compound & system & functional & remark & largest recoil energy imparted to any one oxygen atom of the target [eV] & largest recoil energy imparted to any one silicon atom of the target [eV] & largest recoil energy imparted to any one hydrogen atom of the target [eV] \\
\hline
OH-bearing amorphous SiO$_{2}$, rearranged & one impact of a neutral 25 eV Ar atom, at normal incidence, lateral offsets 1.06 Å from O (2.2 Å down from the top) and 1.50 Å from Si (2.4 Å down from the top), surface at 0 K & r2SCAN molecular dynamics & the total energy wasn't well conserved; one trajectory, not a mean; a learned potential made the glass & 6.33 & 1.01 & 0.35 \\